When Mo3ReS5Se3 (Pm) is calculated with PBE+D3(BJ), the shortest Re–X distance (X in the first shell) is 2.366 Å and the longest Re bond length in the first coordination shell is 2.508 Å.
We ran r²SCAN+D3(BJ) on Mo3ReS4Te4 (No. 6) and found that its shortest Re–X distance (X in the first shell) is 2.424 Å and its longest Re bond length in the first coordination shell is 2.866 Å.